Computed values

hafnium(IV) oxide (Pca21), Ta-La pair (Ta_Hf–La_Hf), charge -1, spin 1/2, about C1 symmetry, nucleus: Ta with 7 O at 1.94 to 2.26 Å, part of the defect and with the most spin by DD-PBE0 on HSE06 geometries (remark: the electron may be partly the host's own) → net spin on the atom (in its Voronoi cell) 0.662 electrons
ordered Hf0.5Zr0.5O2 (Pc), W-Al pair (W_Hf–Al_Zr), polar orthorhombic phase, Hf and Zr in alternate (001) planes, charge -3, spin 1, about C1 symmetry, nucleus: Hf with 7 O at 2.07 to 2.22 Å, 3.31 Å from the atom with the most spin by PBEsol on HSE06 geometries → net spin on the atom (in its Voronoi cell) 0.041 electrons